First-principles data

With DFT (LDA), we obtain for the (112̄0) surface of LaYO₃ (space group #164) (7.5 Å film) a valence band maximum below the vacuum level of 4.37 eV.